r²SCAN+rVV10 run on monoclinic Sn₃RhCa₃ [C2/m], (110) face, 8.4 Å thick finished: N(E) within ~0.2 eV of E_F = 0.399 states/eV per atom
HSE06 run on monoclinic Al₂Ga₂PAs₃ [Cm], gallium-site boron (site 1 of 3), B doping level: 12.5% finished: unit-cell parameter a = 11.13 angstrom, b lattice parameter = 7.879 angstrom, unit-cell parameter c = 9.649 angstrom, mean distance between the dopant and its 4 nearest neighbours = 2.134 angstrom, atomic volume change ΔΩ/Ω_0 = -3.037 %
PET-MAD-S 1.6 (machine-learned potential) run on tetragonal V₃C₂ [P4/mbm] finished: modulus of rigidity (Hill average) = 183.9 GPa, Young's modulus E in the Hill approximation = 441.6 GPa, second-order elastic constant C11 = 515.6 GPa, second-order elastic constant C12 = 104.5 GPa, second-order elastic constant C13 = 106.3 GPa, second-order elastic constant C33 = 549.0 GPa
LDA run on tetragonal Ir₃Hf₂Mg [P4/mmm], (101) face, 12.0 Å thick (remark: doubtful: it includes the strain energy of another functional's geometry) finished: surface energy γ = 2.9 J/m^2
LDA run on hexagonal MnO [P6̄2m] finished: magnetic moment = 2.1 μB/atom
GGA-PBEsol run on D019 SnTi₃, tin-site cadmium, 1 out of 6 finished: substitution energy E_sub = 1.4 eV
GGA-PBEsol run on Ba2BiTaO6 [C2/m], Mg substituting for Bi, 1 in 4 finished: substitution energy E_sub = -2.6 eV
GGA-PBEsol run on tetragonal Ga₃CrTi₄ [I4/mmm], (100) face, 8.5 Å thick finished: N(E) within ~0.2 eV of E_F = 0.946 states/eV per atom